Within r2SCAN, P3 Tc2 (space group C2/m, no. 12) is found to have a least unscreened plasma energy over polarisations of 1.77 eV.

B8 Nb7 Ru6 (space group P6/m, no. 175) was studied in r2SCAN, where its least unscreened plasma energy over polarisations equals 1.71 eV.

Within r2SCAN, Fe1 Mn1 Si4 (space group P4/mmm, no. 123) is found to have a least unscreened plasma energy over polarisations of 1.80 eV, a lowest plasmon of 21.14 eV and a width of hyperbolic range of 0.00 eV.

Au5 Pt1 (space group C2/m, no. 12) was studied in r2SCAN, where its least unscreened plasma energy over polarisations equals 6.64 eV.